1. NiMn(CN)₄ in Immm, orthorhombic: r²SCAN net magnetization 0.00 μ_B/atom
2. manganese silicon nitride (MnSiN₂) in Pna2₁, orthorhombic: PBE net magnetization 0.00 μ_B/atom
3. Sr₄Fe₄O₁₁ in P4/mmm, tetragonal: r2SCAN+U net magnetization 0.00 μ_B/atom
4. V₅C₄P in P6̄m2, hexagonal: PBE net magnetization 0.00 μ_B/atom
5. disodium sulfate (Na₂SO₄) in Fd3̄m, cubic: PBE net magnetization 0.00 μ_B/atom
6. iron thiophosphate (FePS₃) in P1̄, triclinic: r2SCAN+rVV10 net magnetization 0.00 μ_B/atom
7. CaAlTiN3 in P63mc: PBE net magnetization 0.00 μ_B/atom
8. SrYFeO₄ in P4/nmm, tetragonal: r2SCAN+U net magnetization 0.00 μ_B/atom
9. AcUC₂H in Imma, orthorhombic: PBE net magnetization 0.00 μ_B/atom
10. Cs2AgCrCl6 in R-3m: PBE net magnetization 0.30 μ_B/atom
11. NaLiBe₂F₆ in C2/c, monoclinic: PBE net magnetization 0.00 μ_B/atom
12. HfN in R-3m: r²SCAN net magnetization 0.00 μ_B/atom